First-principles data

Compound, Symmetry, Method, Remark, E_f [eV atom⁻¹], experimental value
Pt7Li, Fm-3m, PBEsol, -, -0.24, -
lanthanum nickel oxide La2NiO4, Fmmm, PBE, doubtful: it includes the strain energy of another functional's geometry, -2.75, -
tungsten molybdenum telluride WMo3Te8, Pmm2, rev-vdW-DF2, -, -0.17, -
As2 Ga1 P1 Zn3, P-6m2, PET-OMAD-S (machine-learned potential), -, 0.00, -
As2 In3 P1, Imm2, PBEsol, -, -0.19, -
Pu2C3-type lutetium sesquicarbide, I-43d, PET-OMat-S (machine-learned potential), -, -0.32, -
magnesium zinc oxide Mg5Zn3O8, R3m, PBE+D3(BJ), doubtful: it includes the strain energy of another functional's geometry, -2.21, -
yttrium aluminum phosphide Y3AlP4, Pm-3m, PBEsol, -, -1.20, -
zirconium disulfide, P2_1/c, LDA, doubtful: it includes the strain energy of another functional's geometry, -1.71, ZrS2 (P-3m1): formation enthalpy -135.3 kcal/mol (298 K)
intermetallic MnFePtNi5, P4/mmm, vdW-DF-cx, doubtful: it includes the strain energy of another functional's geometry, -0.11, -
BaSnTi2O6, Amm2, PBEsol, -, -2.79, -
potassium lead tin fluoride K2PbSnF6, P4/mmm, PBEsol, -, -2.39, -